Calculated properties

crystal & symmetry & system & theory & density of states within about 0.2 eV of the Fermi level [states/eV per atom] \\
\hline
Ti4Al3 & P6/mmm & under uniaxial strain of +2% in the [11-20] direction & OFR2 & 0.576 \\